Simulation summary

With DFT-r2SCAN, we obtain for cadmium in an interstitial position in molybdenum disilicide (space group I4/mmm) (remark: not checked against measurements; may not be converged with the cell's size; a lower, disordered structure isn't counted; it pushes an atom of Si off its site) an E_sol(Cd) vs. bulk Cd of 7.32 eV.
With r2SCAN+rVV10, we obtain for Hf0.5Zr0.5O2 + 3.12 at.% Zn + 3.12 at.% W (cation basis), orthorhombic Pbca, antipolar (stress-free, one quasi-random Hf15Zr15ZnWO64 cell) an effective coordination number (ECN) of W of 6.5, a mean interatomic distance from W to its bonded neighbors of 1.981 Å, an effective coordination number (ECN) of O of 3.4 and a mean interatomic distance from O to its bonded neighbors of 2.128 Å.
With DFT-r2SCAN, we obtain for C on O's site next to Mg on Zr's site in monoclinic ZrO2 (space group P21/c) (charge -2, at a 3-fold site of O, C1 symmetry, local vibrational mode: the only one) (remark: its lab check passed, but had no case like this; may lie within the host's longitudinal optical band) an ω_harm of 818 cm⁻¹.
With DFT-HSE06, we obtain for C on Al's site next to F on O's site in alpha-Al2O3 (space group R-3c) (charge +1, spin 1/2, about C1 symmetry, nucleus: F with 3 Al at 1.85 to 2.11 Å, part of the defect, 2.97 Å from the atom with the most spin) (remark: in a test radical the isotropic part was over 25% off the all-electron value) a smallest-magnitude principal value of the ¹⁹F hyperfine tensor of 8.79 MHz, a principal fluorine-19 hyperfine coupling of intermediate magnitude of 9.77 MHz, a ¹⁹F principal hyperfine coupling constant (largest in magnitude) of 15.7 MHz and a core contribution to the ¹⁹F Fermi-contact hyperfine coupling of -0.01 MHz.
Calculations on Al(C2H5)2(EtCp) adsorbed on Al/Ru-terminated RuAl(110) with r2SCAN+rVV10//rev-vdW-DF2 (remark: the same calculation in rev-vdW-DF2 missed its lab check on binding energies; an adsorbate's ring lies on the surface, and has nearly left its metal; the slab's lower magnetic state isn't used) yield a ΔG_ads (harmonic approximation, 200 °C, 10 Pa) of -2.10 eV, a ΔG_ads (harmonic approximation, 300 °C, 10 Pa) of -1.74 eV and a ΔG_ads (harmonic approximation, 400 °C, 10 Pa) of -1.38 eV.
Calculations on the barium–nitrogen complex (Ba_Hf–N_O) in monoclinic hafnium oxide (in its lowest form at each charge) with DFT-HSE06 (remark: not checked against measurements) yield a lowest of the three principal elastic dipole components, charge +3, Fermi level pinned to the VBM (positive = lattice dilation) of 14.9 eV, a middle of the three eigenvalues of the elastic dipole P, charge state q = +3, Fermi level pinned at the VBM, P > 0 for expansion of 25.7 eV and a largest principal value of the elastic dipole tensor in charge state +3 with the Fermi level at the VBM (positive for lattice expansion) of 36.5 eV.
Calculations on an ordered monolayer of the alcohol C12H26O (R-OH → RO* + ½ H2, R = dodecyl) on bare (111)-oriented iridium surface (5.24 molecules per nm², 1 per cell) with BEEF-vdW on rev-vdW-DF2 geometries (remark: not checked against measurements; a thicker slab probably binds a little more strongly) yield a monolayer formation energy per molecule from the uncoated substrate and the vapor (negative values favorable) of -0.64 eV.
Calculations on the etch step (*Ge)Ge(OH)3 + H2O(g) → *GeH + Ge(OH)4(g) (H2O breaking the last Ge-Ge back bond; once the site has reacted with 2 H2O) on (2×1)-reconstructed Ge(100) surface with each dimer atom capped by a single H (1.28 nm² cell) with r2SCAN+rVV10 (remark: not checked against measurements; may include the relief of strain in an etched pit) yield an E_rxn (non-interacting products minus non-interacting reactants) of 0.28 eV, an energy change on forming the adsorbed products from the separated reactants of -0.26 eV and an energy required to desorb the volatile reaction product of 0.54 eV.
With ωB97M-V//ωB97X-D3(BJ), we obtain for the pre-reactive complex of the abstraction Ga(CH3)3 + CF3 → Ga(CH2)(CH3)2 + CHF3 in the gas phase (doublet) (remark: not checked against measurements) a H_rel (298 K, separated reactants as zero) of -11.8 kJ/mol.
With DFT-r2SCAN, we obtain for an O atom (of a hydroxyl; neighbours Ga at 2.02 Å (which has 5 O), Ga at 2.04 Å (5 O); H at 0.967 Å; 0.97 Å from the defect) at interstitial H (charge -1; as a hydroxyl; nearest metals Ga at 2.4 Å, Ga at 2.5 Å, Ga at 2.9 Å, Ga at 3.0 Å and Ga at 3.2 Å) in a-Ga-Zn-O (cation ratio Ga:Zn = 5:1) (remark: such values missed their lab check; a learned potential made the glass; metals trap two of the electrons; includes a lasting rearrangement of the glass) a C_Q(¹⁷O) of -7.24 MHz and an electric field gradient asymmetry parameter of 0.17.
Calculations on a substitutional chromium impurity at the silicon site in 3C-silicon carbide (space group F-43m) (3C polytype, charge +1, spin 1/2, about D2d symmetry) with r2SCAN on HSE06 geometries yield a total carbon spin population of -0.28 electrons, a total chromium spin population of 1.22 electrons and a total silicon spin population of 0.07 electrons.
Calculations on the band of the C-C stretch of CH3 bonded to C (mixed with the rock of CH3 bonded to C; symmetric N-C stretch of CH bonded to two C and N; the highest in wavenumber of 3 such; one mode per cell) at the reacting site after the step SiH3(NiPr2) → SiH3* + NiPr2* on Mo(110) with no preadsorbed species (1.1 nm² cell) with r2SCAN+rVV10 (remark: not checked against measurements; the product may have lower forms) yield a per-cell infrared absorption intensity for light polarized normal to the surface of 0.8 km/mol.
Calculations on the fluorine–fluorine complex (F_O–F_O) in cubic scandium oxide (charge 0) with DFT-r2SCAN (remark: such values missed their lab check) yield an initial-state O 1s BE shift vs. pristine bulk (one atom, 2.3 Å from defect center) of 0.18 eV, an initial-state O 1s BE shift vs. pristine bulk (one atom, 2.6 Å from defect center) of 0.00 eV, an initial-state O 1s BE shift vs. pristine bulk (one atom, 2.9 Å from defect center) of -0.30 eV, an initial-state O 1s BE shift vs. pristine bulk (one atom, 3.0 Å from defect center) of 0.09 eV, an initial-state O 1s BE shift vs. pristine bulk (one atom, 3.2 Å from defect center) of 0.03 eV and an initial-state O 1s BE shift vs. pristine bulk (one atom, 4.0 Å from defect center) of 0.06 eV.
Calculations on an O atom (bonded to 2 Ga and 1 Zn; 3.58 Å from the defect) at an O vacancy (charge +2; the missing O was bonded to 2 Ga and 1 Zn; nearest metals Ga at 1.8 Å, Zn at 2.3 Å, Ga at 2.4 Å, Ga at 3.1 Å and Ga at 3.1 Å) in a-Ga-Zn-O (cation ratio Ga:Zn = 2:1) with HSE06 on r2SCAN geometries (remark: such values missed their lab check; a learned potential made the glass) yield a C_Q(¹⁷O) of 5.87 MHz.
With LAK with a full core hole on r2SCAN geometries, we obtain for an O atom (neighbours Zn at 2.03 Å (which has 4 O), In at 2.10 Å (5 O), Zn at 2.17 Å (5 O), In at 2.17 Å (6 O); 3.36 Å from the defect) at an O vacancy (charge 0; the missing O was bonded to 2 In and 2 Zn; nearest metals Zn at 1.4 Å, In at 1.8 Å, Zn at 1.9 Å, In at 2.5 Å and In at 3.5 Å) in amorphous mixed oxide of indium, gallium and zinc in the atomic proportions 2:1:3 (1 eV broadening, energy scale calibrated to ZnO's measured peak) (remark: not checked against measurements; a learned potential made the glass) a X-ray absorption cross-section σ at O K-edge peak 1 of 2 of 0.90 Mb and an O K-edge XANES peak height (absolute cross section, 2nd of 2 peaks) of 0.67 Mb.
With binary-encounter-Bethe (BEB) theory on G0W0 levels//ωB97X-D3(BJ), we obtain for gaseous GeMe3(OPh) (name: trimethyl(phenoxy)germane) (remark: not checked against measurements) a 70 eV total electron ionisation (EI) cross-section of 28.9 Å², a 100 eV total electron ionisation (EI) cross-section of 28.0 Å², a 200 eV total electron ionisation (EI) cross-section of 22.0 Å², a 500 eV total electron ionisation (EI) cross-section of 12.8 Å² and a 1000 eV total electron ionisation (EI) cross-section of 7.73 Å².
Calculations on the etch reaction CoCl2(s) + H2O(g) → CoCl(OH)(g) + HCl(g) of periodic bulk crystal of CoCl2 (space group R-3m) with rev-vdW-DF2//r2SCAN+rVV10 (remark: only r2SCAN+rVV10 has a lab check's verdict) yield an overall reaction energy per atom removed of 2.62 eV.
Calculations on vacancy-mediated migration of cobalt in niobium trialuminide (space group I4/mmm) (on Al's site, paired with a vacancy of Al) with PBEsol on r2SCAN geometries (remark: not checked against measurements; activation energies built on it missed their lab check) yield a migration energy in the (001) plane of 1.33 eV, an upper-bound activation energy for migration in three dimensions of 1.48 eV and a maximum saddle-point energy of the dopant-moving jumps, with the lowest dopant–vacancy pair as zero of 1.33 eV.
With harmonic transition-state theory on optB88-vdW//rev-vdW-DF2, we obtain for Cl loss from adsorbed RhCl2 to give RhCl* and Cl* on the Al/Rh termination of RhAl(110) after preadsorption of 7.9 CH/nm² (1.01 nm² cell) (remark: the same calculation in rev-vdW-DF2 missed its lab check on clean surfaces' barriers; the surface itself rearranges; the barrier may be too high, as the path starts above the reactants' lowest state; the saddle has no imaginary mode on a rigid slab; the layer rearranges into a higher form than its reference, and a lower one may exist; the search may have missed a lower arrangement of the layer; the barrier may be too low, as DFT didn't follow the whole path) a log10(k_f/s⁻¹) at 200 °C of -2.3, a log10(k_f/s⁻¹) at 300 °C of 0.3, a log10(k_f/s⁻¹) at 400 °C of 2.1 and a log10(k_rev/s⁻¹) at 300 °C, per site at unit coverages of 2.2.
With ωB97M-V//ωB97X-D3(BJ), we obtain for the gas-phase reaction Mo(N(CH3)2)4 + Si2H6 → MoH(N(CH3)2)3 + CH3N(CH3)SiH2SiH3 an Eckart κ(T) at T = 100 °C for the highest TS of the reaction on the singlet surface of 1, an Eckart κ(T) at T = 200 °C for the highest TS of the reaction on the singlet surface of 1, an Eckart κ(T) at T = 300 °C for the highest TS of the reaction on the singlet surface of 1 and an Eckart κ(T) at T = 400 °C for the highest TS of the reaction on the singlet surface of 1.
Calculations on Be on Al's site next to a vacancy of As in zinc-blende AlAs (space group F-43m) (charge +2, C3v symmetry, local vibrational mode: the 2nd highest of 2 found about its light atoms, in a phonon gap) with RPBE at r2SCAN's lattice (remark: its lab check passed, but had no case like this) yield a harmonic vibrational frequency (64-site supercell, single k-point) of 290 cm⁻¹.
With DFT-r2SCAN, we obtain for the nitrogen–silicon complex (N_O–Si_Ga) in IGZO (space group P2/m) (with its cations ordered, on the O site with 2 Ga + 2 Zn neighbours at a mean 2.03 Å, net spin 1 μB at charge +1 and 0 μB at charge 0) a mass-weighted lattice relaxation ΔQ between the +1 and 0 charge states of 3.96 amu^½ Å and a maximum atomic displacement between charge states +1 and 0 of 0.40 Å.
With DFT-r2SCAN, we obtain for interstitial Fe in a-SiN:H with 20 at.% H (charge +1, mean over cells' lowest sites) (remark: this method missed its lab check; the glass is a bond-switching model) a first-neighbour distance of the Fe atom of 1.76 Å.
Calculations on the gas-phase reaction Mo(Me-amd)3 + NH3 → Mo(NH2)(Me-amd)2 + HMe-amd (Me-amd: N,N'-dimethylacetamidinato) with PBE0-D3(BJ) (remark: not checked against measurements; a ground state's spin is unsure) yield an entropy of reaction at 298 K and 1 bar of 46 J/(mol K).